Q: What does PET-MAD-S 1.6 (machine-learned potential) give for TiIrSi (Pnma)?
A: The bulk modulus K is 190 GPa.

Q: What does PBEsol give for TiCuGa2 (Cmcm)?
A: The bulk modulus K is 128 GPa.

Task: estimate the PET-OMat-S (machine-learned potential) result for Re2Co2Pd2GaAl (P-4m2).
Answer: bulk modulus K 209 GPa

Q: What does SevenNet-0 (machine-learned potential) give for BaMgAg2P2O8 (P-3)?
A: The bulk modulus K is 82 GPa.

Task: estimate the PET-OMat-S (machine-learned potential) result for Pt7Mn4 (P-1) (remark: not the ground state).
Answer: bulk modulus K 153 GPa

Task: estimate the MACE-MPA-0 (machine-learned potential) result for NbIr2Rh (Cmcm).
Answer: bulk modulus K 328 GPa

Task: estimate the PBEsol result for ordered Cd0.75Hg0.25Se (Pmm2).
Answer: bulk modulus K 52 GPa

Task: estimate the r2SCAN result for BaTa4O6 (P4/mmm).
Answer: bulk modulus K 220 GPa

Q: What does MACE-MPA-0 (machine-learned potential) give for Sn4Pb (P-3m1)?
A: The bulk modulus K is 43 GPa.

Task: estimate the PET-MAD-S 1.6 (machine-learned potential) result for Al4GaP3As2 (Cm).
Answer: bulk modulus K 74 GPa

Q: What does r2SCAN give for InGa3Al2N6 (C222)?
A: The bulk modulus K is 191 GPa.

Task: estimate the MACE-MPA-0 (machine-learned potential) result for VMnFeMg (F-43m).
Answer: bulk modulus K 115 GPa

Task: estimate the LDA result for WF4 (I4/mmm).
Answer: bulk modulus K 89 GPa

Q: What does PBEsol give for La4PSe3 (I4/mmm)?
A: The bulk modulus K is 78 GPa.

Task: estimate the PBEsol+U+D4 result for Ca2SrUO6 (R-3).
Answer: bulk modulus K 104 GPa

Task: estimate the PBEsol result for Cu3FeS4 (I-42m).
Answer: bulk modulus K 89 GPa

Q: What does rev-vdW-DF2 give for montroydite (HgO)?
A: The bulk modulus K is 42 GPa.
As measured, HgO (Pnma) has a bulk modulus of 44 GPa.

Q: What does MACE-MPA-0 (machine-learned potential) give for NaLiGe2Cl6 (R3)?
A: The bulk modulus K is 7 GPa.

Task: estimate the PBEsol result for kesterite Cu2ZnSiS4.
Answer: bulk modulus K 91 GPa

Q: What does r2SCAN give for Y3PtAg2 (P4/mmm)?
A: The bulk modulus K is 84 GPa.

Task: estimate the PET-OMat-S (machine-learned potential) result for Y3SiN (Pm-3m).
Answer: bulk modulus K 92 GPa

Q: What does SevenNet-0 (machine-learned potential) give for TiMoNi4Ag2 (P-4m2)?
A: The bulk modulus K is 165 GPa.

Q: What does PET-OMAD-S (machine-learned potential) give for YCuTe2 (C2/m)?
A: The bulk modulus K is 43 GPa.

Q: What does PBEsol give for Zr4PtIn3 (P4/mmm)?
A: The bulk modulus K is 113 GPa.

Q: What does MACE-MPA-0 (machine-learned potential) give for Hf2ZrFe4Ge4 (Immm)?
A: The bulk modulus K is 159 GPa.

Task: estimate the PET-OMat-S (machine-learned potential) result for V4TiC5 (R-3m).
Answer: bulk modulus K 288 GPa

Task: estimate the EAM (force field) result for ZrCoNi (Cmcm).
Answer: bulk modulus K 152 GPa

Q: What does PET-MAD-S 1.6 (machine-learned potential) give for Li2SnF6 (R3) (on the lattice of Li2PbF6)?
A: The bulk modulus K is 27 GPa.

Task: estimate the PBEsol result for LiMg2AlSe4 (I-4).
Answer: bulk modulus K 44 GPa

Q: What does r2SCAN give for Rb2InH5 (P4/mmm)?
A: The bulk modulus K is 17 GPa.

Task: estimate the GFN1-xTB (tight binding) result for Al4P3Bi (I-42m) (in the Ga4P3Bi lattice).
Answer: bulk modulus K 47 GPa

Task: estimate the LDA result for rock-salt InP.
Answer: bulk modulus K 90 GPa
Experimentally, it has a bulk modulus of 130 GPa (NaCl, high-pressure phase, extrapolated to zero pressure, ADXD).